Calculated properties

formula; symmetry; system; theory; remark; result
Cu2NiSiO5; C2/m; -; DFT (r2SCAN); doubtful; calculated band gap E_g 0.6 eV
(110) Al2AsBi surface; I-42d; film 10.6 angstroms in thickness; HSE12+SOC; -; calculated band gap E_g 0.9 eV
TiW2Al5; P4/mmm; neutral Al-on-Ti antisite, 32-atom cell, from the pure elements; DFT-PBEsol; -; defect formation energy 0.3 eV
V2Ta3C5; R-3m; neutral vacancy on the Ta sublattice (site 1 of 2), 40-atom supercell, elemental reference states; r²SCAN-L; doubtful: it includes the strain energy of another functional's geometry; defect formation energy 3.4 eV